the gas-phase dissociative ionization e⁻ + ZrHCl3 → ZrHCl2 + Cl⁺ + 2 e⁻ was studied in ωB97M-V//ωB97X-D3(BJ) (remark: not checked against measurements), where its thermochemical threshold energy at 0 K equals 18.05 eV.

the electron-attachment-induced fragmentation of vapor-phase TiH3Cl into TiH2Cl⁻ and neutral H was studied in B2GP-PLYP-D3(BJ)//ωB97X-D3(BJ) (remark: not checked against measurements), where its thermochemical threshold energy at 0 K equals 0.78 eV.

the gas-phase dissociative ionization e⁻ + AlBr3(py) → AlBr2(py)⁺ + Br + 2 e⁻ (py: pyridine) was studied in r²SCAN-D4//ωB97X-D3(BJ) (remark: not checked against measurements), where its thermochemical threshold energy at 0 K equals 10.07 eV.

the gas-phase ion-pair formation e⁻ + FeOBr2 → FeOBr⁺ + Br⁻ + e⁻ was studied in r²SCAN-D4//ωB97X-D3(BJ) (remark: not checked against measurements), where its thermochemical threshold energy at 0 K equals 8.73 eV.

Within PBE0-D3(BJ)//ωB97X-D3(BJ), the gas-phase dissociative electron attachment e⁻ + Ir(MeCp)(C4H6) → Ir(C4H6)⁻ + MeCp (ligand: butadiene) (remark: not checked against measurements) is found to have a thermochemical threshold energy at 0 K of 4.36 eV.

the gas-phase dissociative electron attachment e⁻ + Te(iPr)Cl → Te(iPr) + Cl⁻ was studied in B2GP-PLYP-D3(BJ)//ωB97X-D3(BJ) (remark: not checked against measurements; a structure keeps a stray imaginary mode), where its thermochemical threshold energy at 0 K equals -0.88 eV.

Within B2GP-PLYP-D3(BJ)//ωB97X-D3(BJ), the gas-phase dissociative electron attachment e⁻ + HCOCl → HCO⁻ + Cl (remark: not checked against measurements) is found to have a thermochemical threshold energy at 0 K of 3.22 eV.

Within PBE0-D3(BJ)//ωB97X-D3(BJ), dissociative electron attachment to gas-phase VO(OH) forming OH⁻ and VO (remark: not checked against measurements) is found to have a thermochemical threshold energy at 0 K of 2.68 eV.

electron-impact ion-pair formation from gas-phase NbI5 giving NbI4⁺ and I⁻ was studied in r²SCAN-D4//ωB97X-D3(BJ) (remark: not checked against measurements), where its thermochemical threshold energy at 0 K equals 5.45 eV.

Within ωB97M-V//ωB97X-D3(BJ), the gas-phase dissociative ionization e⁻ + Nb(O)H2 → Nb(O)H + H⁺ + 2 e⁻ (remark: not checked against measurements) is found to have a thermochemical threshold energy at 0 K of 16.37 eV.

Within PBE0-D3(BJ)//ωB97X-D3(BJ), dissociative electron attachment to gas-phase C2F5Br producing CF2Br⁻ and CF3 (parent molecule: bromopentafluoroethane) (remark: not checked against measurements) is found to have a thermochemical threshold energy at 0 K of 1.63 eV.

Within PBE0-D3(BJ)//ωB97X-D3(BJ), the gas-phase dissociative electron attachment e⁻ + Mo(NtBu)2H2 → Mo(NtBu)2H + H⁻ (remark: not checked against measurements) is found to have a thermochemical threshold energy at 0 K of 2.38 eV.

Within CCSD(T)//ωB97X-D3(BJ), electron-impact ion-pair formation from gas-phase CuFCl giving CuF⁺ and Cl⁻ (remark: not checked against measurements) is found to have a thermochemical threshold energy at 0 K of 9.85 eV.

Within r²SCAN-D4//ωB97X-D3(BJ), the gas-phase dissociative electron attachment e⁻ + SO2F2 → SOF2 + O⁻ (remark: not checked against measurements) is found to have a thermochemical threshold energy at 0 K of 2.81 eV.

the gas-phase electron-impact dissociative ionization CF2Cl2 + e⁻ → Cl⁺ + CF2Cl + 2e⁻ was studied in PBE0-D3(BJ)//ωB97X-D3(BJ), where its thermochemical threshold energy at 0 K equals 16.34 eV.

Within r²SCAN-D4//ωB97X-D3(BJ), the gas-phase dissociative electron attachment e⁻ + ScMe3 → ScMe2⁻ + CH3 (remark: not checked against measurements) is found to have a thermochemical threshold energy at 0 K of 1.94 eV.

the gas-phase dissociative electron attachment e⁻ + AlMe(NH2) → AlMe + NH2⁻ was studied in PBE0-D3(BJ)//ωB97X-D3(BJ) (remark: not checked against measurements), where its thermochemical threshold energy at 0 K equals 2.49 eV.

Within B2GP-PLYP-D3(BJ)//ωB97X-D3(BJ), the reaction NiCl2(C2H4)(g) + e⁻ → NiCl2⁻(g) + C2H4⁺(g) + e⁻ (remark: not checked against measurements) is found to have a thermochemical threshold energy at 0 K of 7.46 eV.

the gas-phase dissociative ionization e⁻ + Ti(OMe)3(SMe) → Ti(OMe)3 + SMe⁺ + 2 e⁻ was studied in ωB97M-V//ωB97X-D3(BJ) (remark: not checked against measurements), where its thermochemical threshold energy at 0 K equals 11.91 eV.

Within B2GP-PLYP-D3(BJ)//ωB97X-D3(BJ), the gas-phase dissociative ionization e⁻ + AlMe(NiPr2) → Al(NiPr2)⁺ + CH3 + 2 e⁻ (remark: not checked against measurements) is found to have a thermochemical threshold energy at 0 K of 8.97 eV.

the gas-phase dissociative electron attachment e⁻ + HfCl4(SMe2) → HfCl4⁻ + Me2S was studied in ωB97M-V//ωB97X-D3(BJ) (remark: not checked against measurements), where its thermochemical threshold energy at 0 K equals -0.39 eV.

the gas-phase dissociative ionization e⁻ + RuH(CO)2 → Ru(CO)2⁺ + H + 2 e⁻ was studied in CCSD(T)//ωB97X-D3(BJ) (remark: not checked against measurements), where its thermochemical threshold energy at 0 K equals 10.18 eV.

the Br⁺ + I + 2e⁻ channel in the electron ionization of gas-phase IBr was studied in ωB97M-V//ωB97X-D3(BJ) (remark: not checked against measurements), where its thermochemical threshold energy at 0 K equals 13.31 eV.

Within PBE0-D3(BJ)//ωB97X-D3(BJ), the gas-phase dissociative electron attachment e⁻ + LaCl2(NHMe) → LaCl2⁻ + NHMe (remark: not checked against measurements) is found to have a thermochemical threshold energy at 0 K of 2.67 eV.